DFT results

Crystal; Symmetry; Method; Remark; Result
Sr2RuPbO6; P4/mmm; SevenNet-l3i5 (machine-learned potential); without LO-TO splitting; highest-frequency Γ mode without LO–TO splitting 674 cm^-1
orthorhombic ZnSn2PbTe4; Pmm2; PBEsol; -; volume per atom 30 A^3/atom
MgTiN2; Pnma; PET-OMat-S (machine-learned potential); -; E_f -1.4 eV atom⁻¹
tetragonal Na2K2PoS; P4/nmm; PBEsol; -; "shear modulus (VRH average) 9.54 GPa; Young's modulus E in the Hill approximation 24.61 GPa; elastic stiffness constant C11 35.01 GPa; elastic stiffness constant C12 5.46 GPa; elastic stiffness constant C13 15.69 GPa"